Task: estimate the r2SCAN result for Ir substituting for Al at the Σ3 (111)[1-10] symmetric tilt grain boundary in CsCl-type IrAl (substituting on the most compressed Al site, one antisite atom per 0.62 nm²) (remark: not checked against measurements; the antisite atom relaxes over 1 Å off that site).
Answer: ΔE_seg from a substitutional site in bulk IrAl (negative = attractive) -1.79 eV

Task: estimate the r2SCAN result for Cl substituting for Ir at the coincidence interface of IrAl(110) with Ta-terminated WC-type TaN(0001) (substituting for Ir 0.6 Å from the interface plane, one solute atom per 1.14 nm², matched at 9:16 surface cells, rotated by 5.9°, TaN strained by -0.4% and -4.2%) (remark: not checked against measurements; an idealized interface, with no sites tried inside the TaN).
Answer: ΔE_seg from a substitutional site in bulk IrAl (negative = attractive) -1.69 eV

Q: What does r2SCAN give for S substituting for Ir at the metastable form of the coincidence interface of IrAl(110) with O-terminated α-quartz SiO2(0001) (substituting on the most open Ir site, one solute atom per 1.27 nm², matched at 10:6 surface cells, rotated by 0°, SiO2 strained by 1.4% and -0.6%) (remark: not checked against measurements; an idealized interface, with no sites tried inside the SiO2; the partner has distorted; the clean interface may be only metastable; the host has moments that may be an artifact)?
A: The ΔE_seg from a substitutional site in bulk IrAl (negative = attractive) is -5.08 eV.